{"compound": "Hg₃SSe₂", "space_group": "C2/c, monoclinic", "method": "r²SCAN+rVV10", "directional harmonic mean hole mass ⟨1/mh*⟩⁻¹ [m_e]": 0.586}